First-principles data

| Crystal | Space group | Case | Method | D(E) averaged from about 0.2 eV below to about 0.2 eV above E_F [states/eV per atom] | Mean Fermi speed [10⁵ m/s] |
|---|---|---|---|---|---|
| 1T-VS₂ | P3̄m1 | at 3 GPa | vdW-DF-cx | 0.703 | 3.306 |